Crystal  Case  Functional  Remark  κ⊥ (static, perpendicular to c, fixed strain)  Clamped static relative permittivity along the c axis
wurtzite GaN with Sc on 16.7% of the cation sites  (0001) film at +2% biaxial strain, one quasi-random Ga40Sc8N48 cell  DFT (LDA)  not checked against measurements  10.89  12.81
AlN (wurtzite), Ca content 16.7% and Zr content 16.7% of cation sites  (0001) film at +1% biaxial strain, one quasi-random Al32Ca8Zr8N48 cell  DFT (PBEsol)  not checked against measurements  10.97  14.61
Lu-doped wurtzite GaN with Lu on 16.7% of cation sites  stress-free, one quasi-random Ga40Lu8N48 cell  hybrid DFT (HSE06)  not checked against measurements  9.78  11.47
GaN (wurtzite), Zn content 16.7% and Zr content 16.7% of cation sites  (0001) film at +2% biaxial strain, one quasi-random Ga32Zn8Zr8N48 cell  r2SCAN+rVV10  not checked against measurements  11.87  16.46
(Mg, Hf)-codoped wurtzite AlN (12.5% and 12.5% of cation sites, respectively) with the dopants ordered into continuous columns parallel to c  stress-free, Al36Mg6Hf6N48 cell  r2SCAN+rVV10  -  8.46  11.76
AlN (wurtzite), Zn content 8.33% and Sn content 8.33% of cation sites  stress-free, one quasi-random Al40Zn4Sn4N48 cell  DFT (LDA)  -  8.78  10.67
Ga-doped wurtzite Al0.67Sc0.33N with Ga on 16.7% of cation sites  stress-free, one quasi-random Al24Sc16Ga8N48 cell  DFT (LDA)  -  10.09  13.71
Lu-doped wurtzite AlN with Lu on 33.3% of cation sites  (0001) film at -2% biaxial strain, one quasi-random Al32Lu16N48 cell  r2SCAN+rVV10  not checked against measurements  9.13  11.12
Gd-doped wurtzite Al0.83Sc0.17N with Gd on 2.08% of cation sites  stress-free, one quasi-random Al39Sc8GdN48 cell  hybrid DFT (HSE06)  -  8.70  10.95
GaN (wurtzite), Mg content 8.33% and Si content 8.33% of cation sites  (0001) film at 0% biaxial strain, one quasi-random Ga40Mg4Si4N48 cell  r2SCAN+rVV10  not checked against measurements  9.58  10.59
GaN (wurtzite), Li content 4.17% and P content 4.17% of cation sites  stress-free, one quasi-random Ga44Li2P2N48 cell  r2SCAN+rVV10  not checked against measurements  9.95  10.91
wurtzite Al0.67Sc0.33N with Ca on 4.17% of the cation sites and O on 4.17% of the anion sites  stress-free, one quasi-random Al30Sc16Ca2N46O2 cell  r2SCAN+rVV10  -  9.56  14.35
wurtzite AlN with B on 16.7% of the cation sites and Y on 16.7% of the cation sites  stress-free, one quasi-random Al32B8Y8N48 cell  DFT (PBEsol)  -  11.46  14.15
Ga-doped wurtzite AlN with Ga on 33.3% of cation sites  stress-free, one quasi-random Al32Ga16N48 cell  DFT (r2SCAN)  -  8.35  9.55
AlN (wurtzite), Mg content 25% and Ta content 12.5% of cation sites  (0001) film at +1% biaxial strain, one quasi-random Al30Mg12Ta6N48 cell  DFT (PBEsol)  not checked against measurements  9.62  12.70
wurtzite GaN with Zn on 16.7% of the cation sites and Hf on 16.7% of the cation sites  (0001) film at 0% biaxial strain, one quasi-random Ga32Zn8Hf8N48 cell  DFT (PBEsol)  not checked against measurements  11.40  14.25
wurtzite Zn0.67Mg0.33O with Al on 12.5% of the cation sites and compensating vacancies on 6.25% of the cation sites  stress-free, one quasi-random Zn23Mg16Al6O48 cell  hybrid DFT (HSE06)  not checked against measurements  6.89  8.51
wz-AlN:Sc (41.7 at.% of cations) with Sc in unbroken [0001] columns  stress-free, Al28Sc20N48 cell  r2SCAN+rVV10  -  9.90  14.46
wurtzite AlN with Zn on 33.3% of the cation sites and Ta on 16.7% of the cation sites  stress-free, one quasi-random Al24Zn16Ta8N48 cell  r2SCAN+rVV10  functionals disagree widely  10.52  25.56
AlN (wurtzite), Be content 25% and Si content 25% of cation sites  stress-free, one quasi-random Al24Be12Si12N48 cell  DFT (r2SCAN)  -  8.97  10.08
Mg-doped wurtzite ZnO with Mg on 25% of cation sites  stress-free, one quasi-random Zn36Mg12O48 cell  DFT (LDA)  not checked against measurements  7.92  8.81
GaN (wurtzite), Ca content 16.7% and Ti content 16.7% of cation sites  stress-free, one quasi-random Ga32Ca8Ti8N48 cell  r2SCAN+rVV10  not checked against measurements  11.67  13.84
Mg-doped wurtzite ZnO with Mg on 8.33% of cation sites  stress-free, one quasi-random Zn44Mg4O48 cell  r2SCAN+rVV10  not checked against measurements  8.30  9.14
wurtzite AlN with Mg on 16.7% of the cation sites and Ta on 8.33% of the cation sites  (0001) film at +2% biaxial strain, one quasi-random Al36Mg8Ta4N48 cell  DFT (LDA)  not checked against measurements  9.18  11.85